We ran DFT (r2SCAN) on intermetallic Sr₂IrGa₃ (space group P6₃/mmc, No. 194) and found that its mean atomic volume is 21.2 Å³/atom.

When Ti₆AlSi (titanium aluminum silicide) (space group P6̄m2, No. 187) is calculated with DFT (r2SCAN), the mean atomic volume is 16.0 Å³/atom.